[r2SCAN+rVV10] Cd₅SeS₄ (R3m): bulk elastic modulus = 61 GPa
[DFT-r2SCAN] InGa₅N₄ (Cmc2₁): magnetic moment per atom = 0.00 μ_B/atom
[DFT-r2SCAN] Ba₃Ru₂P₄ (Aem2): magnetic moment per atom = 0.00 μ_B/atom
[r2SCAN+rVV10] ScZr₂NbFe₈(01-15) (R3m): γ_surf = 2.79 J m⁻²